[r2SCAN+D4] ordered Sb2Te0.5S2.5 [Pmn21]: mh* along the heaviest direction = 1.07 m_e, vertical energy spacing from the valence band edge to the next band below = 0.30 eV, smallest energy separation to the next band among states near the valence band maximum = 0.14 eV, magnitude of the exchange splitting of the valence band edge = 0.00 eV
[r2SCAN+rVV10] ZrNb2WO4(AsO4)4 [P4] (remark: or more): mh* along the heaviest direction = 50 m_e